DFT results

## niobium disulfide (NbS₂) [P6̄m2], 2 GPa
LDA results
electronic DOS in a window of about ±0.2 eV centered on the Fermi energy: 0.904 states/eV per atom
avg. Fermi velocity v_F: 2.539 10⁵ m/s

## MoTiHf₄ [Amm2], 2 GPa
r2SCAN+SOC results
electronic DOS in a window of about ±0.2 eV centered on the Fermi energy: 1.050 states/eV per atom